First-principles data

With r2SCAN+rVV10, we obtain for antipolar orthorhombic (Pbca) Hf0.5Zr0.5O2 with Ca on 3.12% of the cation sites and compensating vacancies on 1.56% of the O sites (clamped to the polar phase's (001) plane at -1% biaxial strain, in its own lowest orientation, one quasi-random Zr16Hf15CaO63 cell) (remark: not checked against measurements) a short lattice constant of the pseudocubic cell of 4.994 Å, a length of the middle pseudocubic axis of 5.112 Å and a pseudocubic long-axis length of 5.200 Å.
Calculations on Se-substitutional Sb in freestanding ML 2H-MoSe<sub>2</sub> with rev-vdW-DF2 (remark: not checked against measurements) yield a neutral formation energy referenced to solid Sb and solid Se of 2.01 eV.
With HSE06 on r2SCAN+rVV10 geometries, we obtain for 2H-WS<sub>2</sub> (P63/mmc) with 12.5% of the W atoms replaced by Ta (2.3×10²¹ cm⁻³) (bulk layered crystal, periodic array of neutral dopants, at the undoped r2SCAN+rVV10 lattice, no spin-orbit coupling) (remark: not checked against measurements) a VBM shift upon doping, with host-core alignment of 0.332 eV, a valence-band-edge spectral weight after doping of 93 %, a Ta contribution to the valence band maximum of 10 %, an E<sub>C</sub>(doped) − E<sub>C</sub>(undoped) with the host cores aligned of 0.117 eV, a remaining spectral weight at the bottom of the conduction band of 94 % and a Ta character at the bottom of the conduction band of 1.8 %.
With optB88-vdW//rev-vdW-DF2, we obtain for the splitting of CH<sub>3</sub>NH* into CH<sub>3</sub>* and NH* on the Al<sub>3</sub>Ta(110) surface with aluminum as the outermost layer (remark: the same calculation in rev-vdW-DF2 missed its lab check; the program warned about an electronic state) a reaction barrier measured from the adsorbed reactant of 1.98 eV.
With optB88-vdW//rev-vdW-DF2, we obtain for the surface reaction SiH<sub>2</sub>N(CH<sub>3</sub>)<sub>2</sub>(ads) → SiHN(CH<sub>3</sub>)<sub>2</sub>(ads) + H(ads) on ScSi(010) with mixed Sc/Si termination (c < a < b) (remark: not checked against measurements; the program warned about an electronic state) a Δ<sub>r</sub>E for separately adsorbed species of -0.15 eV.
With PBE0-D3(BJ), we obtain for the gas-phase reaction ZrCp2Me2 + HF → ZrCpMe2F + CpH an absolute value of the TS imaginary frequency of 671 cm⁻¹, a breaking F-H bond length in the transition state of 1.138 Å, a breaking Zr-C bond length in the transition state of 3.674 Å, a C-H distance of the forming bond at the TS of 1.427 Å and a Zr-F distance of the forming bond at the TS of 2.167 Å.
With r2SCAN+rVV10, we obtain for the removal of one surface atom as PdCl2(g) on Pd(110) slab, initially bare, with Cl surface coverage of 18.7 atoms per square nanometre (0.86 nm² cell) (remark: not checked against measurements; a rebuilt layer, which a real surface needn't reach; an upper bound; its electronic state is in doubt; r2SCAN+rVV10's magnetism here may be an artefact) a ΔE<sub>rem</sub> (minimum over sites found, any ligands supplied by the surface) of 4.29 eV.
With HSE, we obtain for CaBe2Ge2-type Pd<sub>2</sub>Sb<sub>2</sub>Sr (r2SCAN structure) a G/A (ballistic) across (001) of 0.211 ×10¹⁵ S/m², a G/A (ballistic) across (100) of 0.468 ×10¹⁵ S/m², a G/A (ballistic) across (110) of 0.477 ×10¹⁵ S/m², a G/A (ballistic) across (101) of 0.442 ×10¹⁵ S/m² and a G/A (ballistic) across (111) of 0.461 ×10¹⁵ S/m².
Calculations on a C<sub>i</sub> center in zinc-blende AlP in F-43m with r2SCAN with HSE06 band edges (remark: a lower state may be missing; a charge may not be stable) yield a trap level E<sub>t</sub> − E<sub>v</sub> (2+/+) of 0.23 eV, a trap depth E<sub>c</sub> − E<sub>t</sub> (2+/+) of 2.05 eV, a trap level E<sub>t</sub> − E<sub>v</sub> (-/2-) of 2.24 eV and a trap depth E<sub>c</sub> − E<sub>t</sub> (-/2-) of 0.04 eV.
Calculations on the gas-phase dissociative electron attachment e⁻ + c-C4H2F4 → C4HF4 (SMILES FC1(F)[C]=CC1(F)F) + H⁻ (parent molecule: 3,3,4,4-tetrafluorocyclobutene) with PBE0-D3(BJ)//ωB97X-D3(BJ) (remark: not checked against measurements) yield a minimum energy thermochemically required for the reaction at 0 K of 4.26 eV.
With ωB97X-D3(BJ), we obtain for gaseous CH2(SiCl3)2 (name: bis(trichlorosilyl)methane) a Hirshfeld partial charge on each chlorine atom of -0.08 e, a Hirshfeld partial charge on each silicon atom of 0.35 e and a net charge on the CH<sub>2</sub> group from Hirshfeld population analysis of -0.15 e.
Calculations on the reaction O-H* + Mo(PhEt)2 → O-Mo(PhEt)(PhEt·H)* (Mo(PhEt)2 = bis(ethylbenzene)molybdenum) at a full inhibitor layer of aniline (bound by aniline + OH* → C6H6N* + H2O; 4.5 per nm²) on non-crystalline Al<sub>2</sub>O<sub>3</sub> with 7.2 surface OH groups per square nanometer (1.11 nm² cell, gas at 10 Pa) with transition-state theory on optB88-vdW//r2SCAN+rVV10 (remark: not checked against measurements; a structure isn't fully relaxed; a surface atom is drawn up, over an unknown barrier; crowded by its periodic images; from a constrained structure, not a true saddle; one patch of a glass that a learned potential made; the final products' energy is unknown; the slab has a lower form; with estimated vibrations) yield a log10 of the site-normalized net reaction rate in s⁻¹ at 150 °C, with competing channels neglected of -103.7, a log10 of the site-normalized net reaction rate in s⁻¹ at 250 °C, with competing channels neglected of -84.3 and a log10 of the site-normalized net reaction rate in s⁻¹ at 350 °C, with competing channels neglected of -71.2.
Calculations on a Zn atom (bonded to 5 O; 2.37 Å from the defect) at interstitial H (charge -1; as H on metal; nearest metals Zn at 1.7 Å, In at 1.9 Å, Zn at 2.4 Å, In at 3.1 Å and Ga at 3.5 Å) in glassy InGaZnO<sub>4</sub> with HSE06 on r2SCAN geometries (remark: such values missed their lab check; a learned potential made the glass; usually not the lowest form at this charge) yield a ⁶⁷Zn C_Q of -12.4 MHz.
Calculations on a C vacancy with N in place of Si beside it near the interface of SiO2 on the polar faces of 4H-SiC (3.8 Å into the 4H-SiC from interface 1, the Si face, (0001), of 4H-SiC against SiO2) with HSE (remark: one site in one model; the defect moves or rebonds away from this site; this method missed its lab check) yield a C-13 A<sub>iso</sub> for the atom with the most unpaired spin in the -2 charge state of 117.0 MHz.
With DFT-LDA, we obtain for Ga-doped layered hexagonal Al<sub>0.67</sub>Sc<sub>0.33</sub>N (16.7% of cation sites, layers held flat) (clamped to the wurtzite phase's (0001) plane at 0% biaxial strain, one quasi-random Al24Sc16Ga8N48 cell) (remark: the same calculation in HSE06 missed its lab check) a theoretical energy gap (counting any defect levels) of 1.46 eV.
Calculations on the gas-phase EI fragmentation pathway AsH<sub>2</sub>(OH) + e⁻ → AsH(OH) + H⁺ + 2e⁻ with CCSD(T)//ωB97X-D3(BJ) (remark: not checked against measurements) yield a minimum energy thermochemically required for the reaction at 0 K of 16.53 eV.
Calculations on SiCl4 adsorbed on fluorinated anatase TiO2(001), with 4.7 terminal F per nm² (coverage 0.78 per nm², intact) with r2SCAN+rVV10 (remark: the real surface's reconstruction is left out) yield a slab deformation energy of 1.81 eV, an E(adsorbate in adsorbed geometry) − E(relaxed free adsorbate) of 2.86 eV, an E<sub>int</sub> between the deformed adsorbate and surface of -5.70 eV, a nonlocal dispersion contribution to the adsorption energy of -0.54 eV, a ΔZPVE upon adsorption of 0.03 eV and a highest normal-mode wavenumber of the adsorbate in the harmonic approximation of 835 cm⁻¹.
With harmonic transition-state theory on rev-vdW-DF2, we obtain for CH<sub>3</sub>NH<sub>2</sub>(ads) → CH<sub>2</sub>NH<sub>2</sub>(ads) + H(ads) on the Ru(10-11) surface (remark: this method missed its lab check on barriers) a log10 k<sub>fwd</sub> (s⁻¹) at 200 °C of 7.4, a log10 k<sub>fwd</sub> (s⁻¹) at 300 °C of 8.2, a log10 k<sub>fwd</sub> (s⁻¹) at 400 °C of 8.8, a log10 of the site-normalized backward rate constant in s⁻¹ at unit coverages, 300 °C of 4.5 and a base-10 logarithm of the reactive sticking coefficient at 300 °C of 0.0.
Calculations on the aqueous half-reaction [IrCl6]²⁻ + e⁻ ⇌ [IrCl6]³⁻ with PBE0-D3(BJ)/SMD//B3LYP-D4 with no outer waters and a literature proton hydration energy (remark: the same calculation in ωB97M-V/SMD missed its lab check; the method's mean absolute error on like measurements is 0.38 V) yield a standard half-cell reduction potential versus SHE of 0.32 V.
With DFT-LDA, we obtain for polar orthorhombic (Pca21) Hf<sub>0.5</sub>Zr<sub>0.5</sub>O<sub>2</sub> with Mg on 3.12% of the cation sites and compensating vacancies on 1.56% of the O sites (stress-free, one quasi-random Zr16Hf15MgO63 cell, uniform polarization reversal with oxygen crossing the cation planes, through Pbcm) (remark: the same calculation in r2SCAN+rVV10 missed its lab check; real films switch at far lower fields) a forward-switching intrinsic E<sub>c</sub>, from the steepest gradient of the energy–polarization path of 16.1 MV/cm and an E<sub>c</sub>,int from the path's maximum slope, backward direction of 16.2 MV/cm.
Calculations on a Si<sub>Ta</sub> center in tantalum nitride Ta<sub>2</sub>N in P-31m (rich limits set by the pure elements or spontaneous vacancies, ignoring other compounds) with optB86b-vdW on r2SCAN geometries (remark: not checked against measurements) yield a solution energy of Si under Ta-rich conditions, relative to bulk Si of 2.92 eV and a solution energy of Si under N-rich conditions, relative to bulk Si of 1.37 eV.
Calculations on zinc-blende-type AlN alloyed with Zn and Si at cation fractions of 4.17% and 4.17%, respectively (stress-free, one quasi-random Al44Zn2Si2N48 cell) with GGA-PBEsol (remark: not checked against measurements) yield an a-axis length of 4.375 Å.
Calculations on diffusion of interstitial Co in 4H-CSi (path: the lowest for long-range travel within one plane, charge +1) with r²SCAN (remark: not checked against measurements) yield a barrier height for migration of 2.01 eV and a migration volume ΔV<sub>m</sub> = ∂E<sub>m</sub>/∂P of 6.2 Å3.
Calculations on an O atom (neighbours Zn at 1.96 Å (which has 4 O), In at 2.11 Å (6 O), Zn at 2.13 Å (5 O), In at 2.14 Å (4 O); 3.0 Å from the defect) at an O vacancy (charge +1; the missing O was bonded to 3 In and 1 Zn; nearest metals Zn at 1.8 Å, In at 2.3 Å, In at 2.5 Å, In at 2.8 Å and In at 2.9 Å) in amorphous indium gallium zinc oxide with an atomic ratio of In:Ga:Zn = 5:1:6 with r²SCAN (remark: a learned potential made the glass; it may ionize in a larger cell; this form is never the stable one in HSE06) yield a spin-up minus spin-down s-electron count in the atomic PAW sphere of 0.007 electrons and an on-site p spin magnetisation within the PAW radius of 0.070 electrons.
Calculations on the gas-phase reaction B(NH2)(NMe2)2 → B(NMe2)2 + NH2 with a collision-limit estimate on ωB97M(2)//PBE0-D3(BJ) (remark: not checked against measurements) yield a common logarithm of an upper bound on the high-pressure-limit rate constant in s⁻¹ at 200 °C of -38.2, a common logarithm of an upper bound on the high-pressure-limit rate constant in s⁻¹ at 300 °C of -28.3 and a common logarithm of an upper bound on the high-pressure-limit rate constant in s⁻¹ at 400 °C of -21.3.
With r²SCAN, we obtain for O-deficient site (V_O) with added Cl close to the a-HfO<sub>2</sub>/a-In<sub>2</sub>O<sub>3</sub> interface (2.0 Å into the amorphous HfO2 from interface 1) (remark: one site in one model; a lower structure may be missing; includes a wider rearrangement of the stack; not checked against measurements) a ΔE of the passivation reaction with Cl<sub>2</sub> molecules as reference, E<sub>F</sub> = midgap of a-In<sub>2</sub>O<sub>3</sub> (ΔE < 0 exothermic) of 0.03 eV and a passivation reaction energy with HCl as source and 1/2 H<sub>2</sub> as by-product, E<sub>F</sub> at mid-gap of amorphous In<sub>2</sub>O<sub>3</sub> (negative if exothermic) of 1.00 eV.
With DFT-LDA, we obtain for Al<sub>0.83</sub>Sc<sub>0.17</sub>N (wurtzite), In content 16.7% of cation sites (stress-free, one quasi-random Al32Sc8In8N48 cell) (remark: not checked against measurements) an a-axis length of 3.222 Å and a cell length c of 5.104 Å.
With PBEsol on r2SCAN+rVV10 geometries, we obtain for an unsupported 6-cation-layer (001) slab cleaved from ferroelectric o-Hf<sub>0.5</sub>Zr<sub>0.5</sub>O<sub>2</sub> (Pca21) (polar axis c, Hf and Zr in alternate planes, with 2 × (O added as a peroxide) on each face per 26 Å² cell, faces named by its polarization as cut) (remark: not checked against measurements) a relative energy of the parent bulk polymorph, referenced to bulk monoclinic P21/c of 55.8 meV per cation.
With r2SCAN-D4//ωB97X-D3(BJ), we obtain for the gas-phase dissociative electron attachment e⁻ + MoMeCl5 → MoCl5 + CH3⁻ (remark: not checked against measurements) a minimum energy thermochemically required for the reaction at 0 K of 0.57 eV.
Calculations on substitutional S on the Ni site at the NiAl(110)/Ru(0001) coincidence interface (one solute atom per 0.93 nm², matched at 8:15 surface cells, rotated by 30°, Ru strained by -0.2% and -2.2%) with GGA-PBEsol (remark: not checked against measurements; an idealized interface, with no sites tried inside the Ru; the solute relaxes over 1 Å off that site) yield an energy change on moving the solute from a substitutional site in bulk NiAl to the most stable segregation site of -1.86 eV.
With r²SCAN, we obtain for an O<sub>i</sub> center in titanium boride TiB<sub>2</sub> in P6/mmm (most stable site, O next to 1 B) (remark: rough, from a coarse k-mesh) a V<sub>rel</sub> of 10.4 Å3.
With ωB97M-V//ωB97X-D3(BJ), we obtain for the gas-phase EI fragmentation pathway GeH<sub>3</sub>(NiPr<sub>2</sub>) + e⁻ → GeH<sub>2</sub>(NiPr<sub>2</sub>) + H⁺ + 2e⁻ (remark: not checked against measurements) a minimum energy thermochemically required for the reaction at 0 K of 16.76 eV.